formula, system, method, remark, N 1s core-electron binding energy (CEBE) from the adsorbate-free substrate's vacuum level on a scale anchored to one measured line [eV]
α-cristobalite SiO2(101) with 4.9 single silanols per nm², "N atom (in C12H31MoN4; bonded to C and Mo) of the adsorbed product of the step O-H* + Mo(NtBu)2(NMe2)2 → O-Mo(NtBu)(NHtBu)(NMe2)2*, coverage 0.61 per nm²", PBEsol ΔSCF on r2SCAN+rVV10 geometries, "its lab check passed, but had no case like this; the product may have lower forms", 403.48